| formula | functional | remark | electron barrier height [eV] | hole barrier height [eV] |
|---|---|---|---|---|
| cubic argon(100) with a tetragonal NbPd₃(001) overlayer | r2SCAN+rVV10 with HSE06 band edges | this method failed a lab check: a barrier's change between two metals on one substrate | 3.44 | 6.97 |
| tetragonal strontium orthotitanate (001) with a cubic titanium nitride (100) overlayer | r2SCAN+rVV10 with HSE06 band edges | this method failed a lab check: a barrier's change between two metals on one substrate | 0.163 | 3.37 |
| C2/c Pd5B2(201) on R-3m B(10-11) | r2SCAN+rVV10 with HSE06 band edges | this method failed a lab check: a barrier's change between two metals on one substrate | 1.71 | 0.347 |
| cubic magnesium oxide (100) with a cubic vanadium(100) overlayer | r2SCAN+rVV10 with HSE06 band edges | this method failed a lab check: a barrier's change between two metals on one substrate | 1.64 | 5.05 |
| tetragonal lanthanum oxybromide (001) with a tetragonal indium(001) overlayer | r2SCAN+rVV10 with HSE06 band edges | this method failed a lab check: a barrier's change between two metals on one substrate | 1.21 | 3.81 |
| Cmcm ZrSi(010) on F-43m CdSe(100) | r2SCAN+rVV10 with HSE06 band edges | this method failed a lab check: a barrier's change between two metals on one substrate | 0.251 | 1.14 |
| rhombohedral SrNiF₆(112̄0) with a cubic iridium(110) overlayer | r2SCAN+rVV10 with HSE06 band edges | this method failed a lab check: a barrier's change between two metals on one substrate | 0.526 | 3.31 |
| cubic gallium antimonide (110) with a cubic praseodymium dihydride (111) overlayer | r2SCAN+rVV10 with HSE06 band edges | this method failed a lab check: a barrier's change between two metals on one substrate; 4f levels left out | 0.411 | 0.203 |
| I4/mmm NbGa3(101) on P63/mmc BN(0001) | r2SCAN+rVV10 with HSE06 band edges | this method failed a lab check: a barrier's change between two metals on one substrate | 2.74 | 2.77 |
| cubic lithium chloride (100) with an orthorhombic platinum monogermanide (001) overlayer | r2SCAN+rVV10 with HSE06 band edges | this method failed a lab check: a barrier's change between two metals on one substrate | 3.80 | 4.09 |
| beryllium telluride (001) covered by titanium nitride | r2SCAN with HSE06 band edges | this method failed a lab check: a barrier's change between two contacts on one III–V crystal; this method failed a lab check: a barrier's change between two nitrides or other such compounds on Si or Ge | 1.99 | 0.416 |
| IrGe on Si(111) | r2SCAN with HSE06 band edges | - | 0.690 | 0.429 |